formula  symmetry  functional  magnetic moment [Bohr magnetons per atom]
LiTa4C4  I4/m  GGA-PBEsol  0.00